Simulation summary

Compound	Symmetry	Case	Method	Energy of formation [eV]
Sr3Pt7Au2	C2/m	neutral antisite platinum on the gold sublattice (Pt_{Au}), 36 atoms per supercell, pure elements as reference	r²SCAN	-0.06
CdZnSSe	P3m1	neutral selenium vacancy (V_{Se}) (site 1 of 4), 48 atoms per supercell, pure elements as reference	GGA-PBEsol	1.97